Computed values

Sc3SiN [P4/mbm] / DFT-r2SCAN / K_0 123 GPa